Computed values

A-type Y2O3 [P-3m1], (0001) surface, 11.8 Å film
functional: PBE
E_vac − E_CBM: 2.22 eV
experimental value: Y2O3 (Ia-3): electron affinity 1.84 eV

PbSiCTe [R3m]
functional: r2SCAN+rVV10
formation energy from the elements: 0.58 eV atom⁻¹

CuPt-ordered In2AsSb [R3m], (11-20) surface, 8.9 Å film
functional: PBEsol
ionization potential (IP): 4.75 eV

ordered Rb0.5K0.5Cl (110) surface [P4/mmm], 19.7 Å thick layer
functional: HSE06@PBE
E_vac − E_CBM: 1.07 eV

ordered AlAs0.25P0.5Sb0.25 [Amm2]
functional: PBEsol
conduction-band effective mass: 0.28 m0

Al2NP [R-3m]
functional: LDA
N(E) within ~0.2 eV of E_F: 0.205 states/eV per atom
average Fermi velocity: 8.239 10⁵ m/s

PbWS4 (001) surface [I4_1/a], 11.6 Å thick layer
functional: r2SCAN
remark: doubtful: it includes the strain energy of another functional's geometry
surface formation energy: 0.10 J/m²

ordered RuP0.5As0.5 (100) surface [Pmn2_1], 4.8 Å thick layer
functional: PBE
N(E) within ~0.2 eV of E_F: 1.010 states/eV per atom